DFT results

Within GGA-PBEsol, gadolinium-doped Hf0.75Zr0.25O2, monoclinic P21/c polymorph, 12.5% cation-site substitution, 3.12% of O sites vacant as compensation (stress-free, one quasi-random Hf21Zr7Gd4O62 cell) is found to have an orientationally averaged static dielectric constant, clamped cell of 18.8, a smallest eigenvalue of the static εr tensor at zero strain change of 16.2, an intermediate principal static dielectric constant (strain-clamped) of 19.2 and a largest principal static εr at constant strain of 21.0.
Within r2SCAN+rVV10 with PBEsol's Born charges and ε∞, (Nb, N) co-substituted perovskite BaZrO3 (1 Nb on Zr sites and 1 N on O sites per 8 formula units) (lowest arrangement found, stress-free, space group P4, pseudocubic axes a ≤ b ≤ c, single domain at 0 K and fixed strain) (remark: this method missed its lab check) is found to have a mean zero-frequency dielectric permittivity ε(0) of 54.1, a static κ along the a axis of 58.3, a static κ along the b axis of 58.3 and a static permittivity parallel to the c axis of 45.6.